{"compound": "Ti4GeN2", "space_group": "Cmcm", "system": "(130) surface", "method": "the study of adsorption in HSE06 (starting from r2SCAN's structures)", "adsorption energy of Cl by HSE06 [eV]": -2.691}